Compound; Symmetry; Case; Theory; Remark; Result
SnPb2I6; P-3m1; +3% biaxial strain parallel to (0001); rVV10; -; theoretical energy gap 1.66 eV
BiSbSe3; -; sheet; r²SCAN; doubtful; E_vac − E_VBM 5.93 eV
ordered Ca0.5Sr0.5Ti0.5Zr0.5O3; F-43m; -; PBE; -; theoretical lowest direct band-gap energy E_dir 2.448 eV
Ga3In3LuMg; P-4m2; -; PET-OMat-S (machine-learned potential); -; minimum optical phonon frequency ω_min at the Γ point (imaginary modes negative) 52.41 cm^-1